First-principles data

rev-vdW-DF2 gives the reaction Ru(chd)* → Ru* + chd* on Ru(10-11) (chd: 1,3-cyclohexadiene) (remark: DFT didn't follow the whole path) a Ru-C distance in the transition state (breaking bond) of 3.21 Å, a magnitude of the transition state's imaginary frequency (rigid slab) of 64 cm-1, a net Bader charge on the adsorbate in the transition state of -0.36 e and a zero-point correction to the forward barrier of -0.10 eV.